With DFT (r2SCAN), we obtain for a neutral Zr-on-Pt antisite (next to 4 Mg and 4 Zr) in Mg2ZrPt3 (P-3m1) (36-atom cell) a mean outward shift of the defect site's first shell of neighbours of 0.124 Å and a largest shift of a host atom of 0.138 Å.
Calculations on a neutral vanadium-on-Ta antisite (14-fold site) in Ta4V3 (P6/mmm) (calculated in a cell of 28 atoms) with DFT (r2SCAN) yield a mean outward shift of the defect site's first shell of neighbours of -0.022 Å and a largest shift of a host atom of 0.071 Å.
Calculations on a neutral Ca-site vacancy in CaScGa (P4/nmm) (calculated in a cell of 24 atoms) with DFT (r2SCAN) yield a mean outward shift of the defect site's first shell of neighbours of -0.003 Å and a largest shift of a host atom of 0.140 Å.
With rVV10, we obtain for a neutral Ge-site vacancy (site 1 of 2) in GeNO2 (Pm) (calculated in a cell of 32 atoms) a mean outward shift of the defect site's first shell of neighbours of -0.337 Å and a largest shift of a host atom of 0.454 Å.
With DFT (r2SCAN), we obtain for a neutral Hf-site vacancy in ScHf6N8 (Fm-3m) (calculated in a cell of 30 atoms) a mean outward shift of the defect site's first shell of neighbours of 0.119 Å and a largest shift of a host atom of 0.150 Å.
Calculations on a neutral Rh-site vacancy (next to 3 Cu, 6 Rh and 5 Ti) in Ti2Rh3Cu (P-3m1) (calculated in a cell of 36 atoms) with DFT (r2SCAN) yield a mean outward shift of the defect site's first shell of neighbours of -0.063 Å and a largest shift of a host atom of 0.249 Å.
Calculations on a neutral Al-site vacancy in Al2BiSbO8 (Cmmm) (calculated in a cell of 24 atoms) with DFT (r2SCAN) yield a mean outward shift of the defect site's first shell of neighbours of 0.126 Å and a largest shift of a host atom of 0.243 Å.
Calculations on a neutral N-site vacancy (site 2 of 2) in Zr3N2 (R3m) (calculated in a cell of 35 atoms) with DFT (r2SCAN) yield a mean outward shift of the defect site's first shell of neighbours of 0.059 Å and a largest shift of a host atom of 0.082 Å.
With DFT (r2SCAN), we obtain for a neutral Sc-site vacancy in Sc2IrInO8 (Cmmm) (calculated in a cell of 24 atoms) a mean outward shift of the defect site's first shell of neighbours of 0.112 Å and a largest shift of a host atom of 0.148 Å.
With DFT (r2SCAN), we obtain for a neutral Ga-on-As antisite (next to 4 Ga) in Ga2BAs3 (I-4m2) (calculated in a cell of 54 atoms) a mean outward shift of the defect site's first shell of neighbours of -0.021 Å and a largest shift of a host atom of 0.114 Å.
Calculations on a neutral Al-site vacancy (next to 3 N and 1 P) in In2Al2N3P (Pm) (calculated in a cell of 32 atoms) with DFT (r2SCAN) yield a mean outward shift of the defect site's first shell of neighbours of 0.216 Å and a largest shift of a host atom of 0.742 Å.
Calculations on a neutral Se-site vacancy (next to 3 Cd and 3 Sn) in CdSn3Se4 (R-3m) (calculated in a cell of 32 atoms) with DFT (r2SCAN) yield a mean outward shift of the defect site's first shell of neighbours of -0.079 Å and a largest shift of a host atom of 0.421 Å.
Calculations on a neutral Al-site vacancy in La3AlO (Pm-3m) (calculated in a cell of 40 atoms) with DFT (r2SCAN) yield a mean outward shift of the defect site's first shell of neighbours of 0.056 Å and a largest shift of a host atom of 0.056 Å.
Calculations on a neutral Ta-site vacancy (site 1 of 3) in Ta5WMo6 (Immm) (calculated in a cell of 24 atoms) with DFT (r2SCAN) yield a mean outward shift of the defect site's first shell of neighbours of -0.051 Å and a largest shift of a host atom of 0.058 Å.
With DFT (PBEsol), we obtain for a neutral Se vacancy in NpOSe (P4/nmm) (24-atom cell) a mean outward shift of the defect site's first shell of neighbours of -0.035 Å and a largest shift of a host atom of 0.091 Å.
Calculations on a neutral Sn-site vacancy in VSnS3Te (P3m1) (calculated in a cell of 24 atoms) with r2SCAN+D3(BJ) yield a mean outward shift of the defect site's first shell of neighbours of 0.057 Å and a largest shift of a host atom of 0.102 Å.
Calculations on a neutral In-site vacancy in ScIr2In (Fm-3m) (calculated in a cell of 32 atoms) with DFT (r2SCAN) yield a mean outward shift of the defect site's first shell of neighbours of -0.053 Å and a largest shift of a host atom of 0.053 Å.
With DFT (r2SCAN), we obtain for a neutral Al-on-Mg antisite (site 3 of 3) in Mg5In6Al (Immm) (calculated in a cell of 36 atoms) a mean outward shift of the defect site's first shell of neighbours of -0.026 Å and a largest shift of a host atom of 0.064 Å.
Calculations on a neutral Sr-site vacancy in Sr2Ag3Zn4Sn (P-4m2) (calculated in a cell of 30 atoms) with DFT (r2SCAN) yield a mean outward shift of the defect site's first shell of neighbours of -0.033 Å and a largest shift of a host atom of 0.231 Å.
With hybrid DFT (HSE06), we obtain for a neutral O vacancy (site 2 of 3) in BaGeAs2O8 (C2/m) (36-atom cell) a mean outward shift of the defect site's first shell of neighbours of -0.179 Å and a largest shift of a host atom of 0.269 Å.
Calculations on a neutral Si vacancy (site 4 of 6) in SnSi3 (P1) (32-atom cell) with DFT (r2SCAN) yield a mean outward shift of the defect site's first shell of neighbours of -0.282 Å and a largest shift of a host atom of 0.912 Å.
Calculations on a neutral Zn vacancy (next to 4 S) in Cd3Zn3S4Se2 (P-4m2) (24-atom cell) with DFT (r2SCAN) yield a mean outward shift of the defect site's first shell of neighbours of 0.066 Å and a largest shift of a host atom of 0.074 Å.
With DFT (r2SCAN), we obtain for a neutral Al-on-Fe antisite (site 2 of 4) in Ti3Fe8Al (P3m1) (calculated in a cell of 36 atoms) (remark: doubtful) a mean outward shift of the defect site's first shell of neighbours of 0.022 Å and a largest shift of a host atom of 0.050 Å.
With DFT (r2SCAN), we obtain for a neutral Cu-site vacancy in PtCuAl6 (Pmmm) (calculated in a cell of 32 atoms) a mean outward shift of the defect site's first shell of neighbours of -0.014 Å and a largest shift of a host atom of 0.090 Å.
Calculations on a neutral Cs-site vacancy (8-fold site) in Cs3CdCl5 (I4/mcm) (calculated in a cell of 36 atoms) with DFT (r2SCAN) yield a mean outward shift of the defect site's first shell of neighbours of 0.123 Å and a largest shift of a host atom of 0.245 Å.
With DFT (r2SCAN), we obtain for a neutral Cu-site vacancy in TiCuAl (I4mm) (calculated in a cell of 27 atoms) a mean outward shift of the defect site's first shell of neighbours of -0.003 Å and a largest shift of a host atom of 0.086 Å.
With DFT (r2SCAN), we obtain for a neutral Sn-on-Sr antisite in Sr2Ni4SnSb3 (P-4m2) (calculated in a cell of 30 atoms) a mean outward shift of the defect site's first shell of neighbours of -0.032 Å and a largest shift of a host atom of 0.213 Å.
With DFT (r2SCAN), we obtain for a neutral Rh-on-Pd antisite in RhPdO2 (R-3m) (calculated in a cell of 28 atoms) a mean outward shift of the defect site's first shell of neighbours of 0.000 Å and a largest shift of a host atom of 0.054 Å.
Calculations on a neutral P-on-Zn antisite in AcZn2PN4 (I-42m) (calculated in a cell of 32 atoms) with DFT (r2SCAN) yield a mean outward shift of the defect site's first shell of neighbours of 0.171 Å and a largest shift of a host atom of 0.428 Å.
Calculations on a neutral Fe-site vacancy in cubic perovskite SrFeO3 (Pm-3m) (calculated in a cell of 35 atoms) with DFT (r2SCAN) yield a mean outward shift of the defect site's first shell of neighbours of 0.195 Å and a largest shift of a host atom of 0.198 Å.
With DFT (r2SCAN), we obtain for a neutral P-on-Se antisite (site 3 of 3) in La8P3Se5 (R-3m) (calculated in a cell of 32 atoms) a mean outward shift of the defect site's first shell of neighbours of -0.087 Å and a largest shift of a host atom of 0.091 Å.
Calculations on a neutral Rh-site vacancy in TiRh2Al (I4/mmm) (calculated in a cell of 32 atoms) with DFT (r2SCAN) (remark: doubtful: the result may have an error that comes from the set-up or the analysis) yield a mean outward shift of the defect site's first shell of neighbours of -0.041 Å.